Computed values

PBE predicts that K2FeCoSe4 (C2) (+1.2% biaxial strain in the (001) plane) has an electronic density of states near the Fermi level (within about 0.2 eV) of 0.488 states/eV per atom, a degree of spin polarisation around EF of 83.59 %, a largest on-site spin moment of 2.763 Bohr magnetons, a strain energy per atom of 0.593 meV/atom and an average in-plane normal stress (+ tensile, − compressive) of 0.343 GPa.
r2SCAN predicts that L21 MnCo2Si (under 2.5 GPa) has an electronic density of states near the Fermi level (within about 0.2 eV) of 0.272 states/eV per atom, a mean carrier speed at the Fermi energy of 5.811 10⁵ m/s, a degree of spin polarisation around EF of 99.85 % and a largest on-site spin moment of 3.038 Bohr magnetons. When MnCo2Si (Heusler, Fm-3m) at ambient pressure is measured, the ordered moment is 3.57 μB (for Mn).
PBE gives VPtSe2Te2 (No. 10) an electronic density of states near the Fermi level (within about 0.2 eV) of 0.459 states/eV per atom, a degree of spin polarisation around EF of 50.65 % and a largest on-site spin moment of 1.388 Bohr magnetons.
LDA (VWN) gives CuInTe2 (C2/m) (-0.5% biaxial strain in the (100) plane) an electronic density of states near the Fermi level (within about 0.2 eV) of 0.661 states/eV per atom and a mean carrier speed at the Fermi energy of 5.886 10⁵ m/s.
PBE gives Ta2Mo2CN3 (No. 123) (under 8 GPa) an electronic density of states near the Fermi level (within about 0.2 eV) of 0.607 states/eV per atom.
PBE gives PbHgF3 (No. 161) an electronic density of states near the Fermi level (within about 0.2 eV) of 0.465 states/eV per atom.
revPBE predicts that B2 RuTi (No. 221) has an electronic density of states near the Fermi level (within about 0.2 eV) of 0.272 states/eV per atom and a mean carrier speed at the Fermi energy of 6.196 10⁵ m/s.
PBEsol predicts that ordered Hf0.5Ti0.5VSi2 (No. 6) ([100]–[010] shear strain: +4.5%) has an electronic density of states near the Fermi level (within about 0.2 eV) of 0.645 states/eV per atom, a strain energy per atom of 9.816 meV/atom and a shear stress σs of 4.893 GPa.
PBE+D3 predicts that ordered Sn0.5Si1.5GeC (No. 25) (under biaxial strain of -2.4% in the (100) plane) has an electronic density of states near the Fermi level (within about 0.2 eV) of 0.220 states/eV per atom.
PBEsol gives rock-salt NbN an electronic density of states near the Fermi level (within about 0.2 eV) of 0.433 states/eV per atom and a mean carrier speed at the Fermi energy of 9.002 10⁵ m/s.
PBEsol predicts that HfZr (P-6m2) (-1.5% biaxial strain in the (0001) plane) has an electronic density of states near the Fermi level (within about 0.2 eV) of 1.011 states/eV per atom, a mean carrier speed at the Fermi energy of 3.182 10⁵ m/s, a strain energy per atom of 5.899 meV/atom and an average in-plane normal stress (+ tensile, − compressive) of -2.799 GPa.
PBEsol gives SrCaVO4 (No. 107) an electronic density of states near the Fermi level (within about 0.2 eV) of 0.321 states/eV per atom, a degree of spin polarisation around EF of 82.52 % and a largest on-site spin moment of 0.764 Bohr magnetons.
r2SCAN gives Zr4MoC5 (R-3m) (+0.8% uniaxial strain along [0001]) an electronic density of states near the Fermi level (within about 0.2 eV) of 0.215 states/eV per atom, a strain energy per atom of 0.952 meV/atom and a uniaxial tensile stress (negative in compression) of 3.260 GPa.
RPBE+D3 gives InBSb2 (No. 156) an electronic density of states near the Fermi level (within about 0.2 eV) of 0.236 states/eV per atom and a mean carrier speed at the Fermi energy of 4.861 10⁵ m/s.
LDA gives rock-salt TiN (-3% uniaxial deformation along [001]) an electronic density of states near the Fermi level (within about 0.2 eV) of 0.381 states/eV per atom, a mean carrier speed at the Fermi energy of 7.624 10⁵ m/s, a strain energy per atom of 19.55 meV/atom and a uniaxial tensile stress (negative in compression) of -23.49 GPa.
PBEsol gives TiTaMoSi6 (P2) an electronic density of states near the Fermi level (within about 0.2 eV) of 0.337 states/eV per atom.
PBE predicts that AuAlO2 (No. 123) has an electronic density of states near the Fermi level (within about 0.2 eV) of 0.301 states/eV per atom and a mean carrier speed at the Fermi energy of 2.165 10⁵ m/s.
r2SCAN predicts that HgRuP2 (No. 160) (under 1.5 GPa) has an electronic density of states near the Fermi level (within about 0.2 eV) of 0.730 states/eV per atom and a mean carrier speed at the Fermi energy of 4.044 10⁵ m/s.
LDA gives SnCuO2 (No. 99) an electronic density of states near the Fermi level (within about 0.2 eV) of 0.367 states/eV per atom and a mean carrier speed at the Fermi energy of 3.707 10⁵ m/s.
PBE gives Cd3SnS4 (R-3m) (on the lattice of Cd3GeS4) an electronic density of states near the Fermi level (within about 0.2 eV) of 0.152 states/eV per atom.
PBE gives GePb5 (No. 156) an electronic density of states near the Fermi level (within about 0.2 eV) of 0.242 states/eV per atom.
PBEsol predicts that RuCo2PtAl4 (No. 65) (under biaxial strain of -1.5% in the (001) plane) has an electronic density of states near the Fermi level (within about 0.2 eV) of 0.319 states/eV per atom, a strain energy per atom of 5.487 meV/atom and an average in-plane normal stress (+ tensile, − compressive) of -4.825 GPa.
LDA predicts that CoP (No. 225) has an electronic density of states near the Fermi level (within about 0.2 eV) of 0.895 states/eV per atom, a mean carrier speed at the Fermi energy of 4.485 10⁵ m/s and an E − E(Pnma) of 593.9 meV/atom.
PBEsol gives ordered Ta0.5Nb0.5P (No. 156) (remark: doubtful) an electronic density of states near the Fermi level (within about 0.2 eV) of 0.419 states/eV per atom.